tetragonal ZnIn$_{2}$GeN$_{4}$ (I$\bar{4}$2m) was studied in r2SCAN meta-GGA, where its mass per unit volume equals 6.56 g/cm^3, its decomposition energy ΔE$_{d}$ (compound minus competing phases) equals 45 meV atom⁻¹ and its energy of cohesion equals 3.82 eV/atom.